Simulation summary

gaseous CrO2(OH)2⁺, doublet, cation of: dihydroxodioxochromium | ωB97X-D3(BJ) | maximum Hirshfeld spin population (α − β) of one monoatomic oxygen ligand on the central chromium 0.95 | Hirshfeld spin per OH ligand 0.00